With LDA, we obtain for Ca2Bi (I4/mmm) a formation energy of -0.86 eV per atom. With r²SCAN+D3(BJ), we obtain for zinc-blende CdTe (F-43m) (+2.25% biaxial strain in the (111) plane) an energy relative to the unstrained cell of 7.838 meV/atom and a mean in-plane stress, positive in tension of 1.586 GPa.